Within scalar-relativistic r²SCAN, the F + Mn system (two neutral atoms in free space) (lowest electronic state found, classical scattering by the repulsive part of the potential, Mn striking F at rest, by laboratory energy) (remark: not checked against measurements) is found to have a cross-section for nuclear stopping at an energy of 389 eV of 325 eV Å², a cross-section for nuclear stopping at an energy of 1168 eV of 551 eV Å², a cross-section for nuclear stopping at an energy of 3892 eV of 919 eV Å² and a cross-section for nuclear stopping at an energy of 11675 eV of 1210 eV Å².

the Cr + Sr system (two neutral atoms in free space) (lowest electronic state found, classical scattering by the repulsive part of the potential, Cr striking Sr at rest, by laboratory energy) was studied in scalar-relativistic r²SCAN (remark: not checked against measurements), where its cross-section for nuclear stopping at an energy of 159 eV equals 291 eV Å², its cross-section for nuclear stopping at an energy of 478 eV equals 542 eV Å², its cross-section for nuclear stopping at an energy of 1593 eV equals 974 eV Å² and its cross-section for nuclear stopping at an energy of 4780 eV equals 1450 eV Å².

the Ni + Zn system (two neutral atoms in free space) (lowest electronic state found, classical scattering by the repulsive part of the potential, Ni striking Zn at rest, by laboratory energy) was studied in scalar-relativistic r²SCAN (remark: not checked against measurements), where its cross-section for nuclear stopping at an energy of 190 eV equals 329 eV Å², its cross-section for nuclear stopping at an energy of 569 eV equals 619 eV Å², its cross-section for nuclear stopping at an energy of 1898 eV equals 1080 eV Å² and its cross-section for nuclear stopping at an energy of 5693 eV equals 1670 eV Å².

the Ta + Pt system (two neutral atoms in free space) (lowest electronic state found, classical scattering by the repulsive part of the potential, Pt striking Ta at rest, by laboratory energy) was studied in scalar-relativistic r²SCAN (remark: not checked against measurements), where its cross-section for nuclear stopping at an energy of 208 eV equals 539 eV Å², its cross-section for nuclear stopping at an energy of 623 eV equals 1110 eV Å², its cross-section for nuclear stopping at an energy of 2078 eV equals 2260 eV Å² and its cross-section for nuclear stopping at an energy of 6234 eV equals 4010 eV Å².

Within scalar-relativistic r²SCAN, the Sn + Hf system (two neutral atoms in free space) (lowest electronic state found, classical scattering by the repulsive part of the potential, Hf striking Sn at rest, by laboratory energy) (remark: not checked against measurements) is found to have a cross-section for nuclear stopping at an energy of 250 eV of 664 eV Å², a cross-section for nuclear stopping at an energy of 751 eV of 1280 eV Å², a cross-section for nuclear stopping at an energy of 2504 eV of 2430 eV Å² and a cross-section for nuclear stopping at an energy of 7511 eV of 4120 eV Å².

the Li + N system (two neutral atoms in free space) (lowest electronic state found, classical scattering by the repulsive part of the potential, Li striking N at rest, by laboratory energy) was studied in scalar-relativistic r²SCAN (remark: not checked against measurements), where its cross-section for nuclear stopping at an energy of 150 eV equals 49.3 eV Å², its cross-section for nuclear stopping at an energy of 449 eV equals 66.0 eV Å², its cross-section for nuclear stopping at an energy of 1495 eV equals 74.2 eV Å² and its cross-section for nuclear stopping at an energy of 4486 eV equals 60.9 eV Å².

Within scalar-relativistic r²SCAN, the N + Te system (two neutral atoms in free space) (lowest electronic state found, classical scattering by the repulsive part of the potential, N striking Te at rest, by laboratory energy) (remark: not checked against measurements) is found to have a cross-section for nuclear stopping at an energy of 111 eV of 61.4 eV Å², a cross-section for nuclear stopping at an energy of 333 eV of 106 eV Å², a cross-section for nuclear stopping at an energy of 1110 eV of 169 eV Å² and a cross-section for nuclear stopping at an energy of 3329 eV of 225 eV Å².

an isolated pair of neutral Ne and Fe atoms (lowest electronic state found, classical scattering by the repulsive part of the potential, Ne striking Fe at rest, by laboratory energy) was studied in scalar-relativistic r²SCAN (remark: not checked against measurements), where its cross-section for nuclear stopping at an energy of 136 eV equals 135 eV Å², its cross-section for nuclear stopping at an energy of 408 eV equals 221 eV Å², its cross-section for nuclear stopping at an energy of 1361 eV equals 351 eV Å² and its cross-section for nuclear stopping at an energy of 4084 eV equals 481 eV Å².